1. bare Rh(111), surface Rh atom (bonded to H and 9 Rh, and to C of the adsorbate; 0.1 Å above the adsorbate-free surface's top heavy atom) beside intact adsorbed CH2, coverage 1.01 per nm²: r2SCAN on r2SCAN+rVV10 geometries (remark: at best metastable, as a reacted form is lower) Rh Bader charge (ground state) 0.07 e, Bader charge of Rh with the core hole (hole charge included) -0.05 e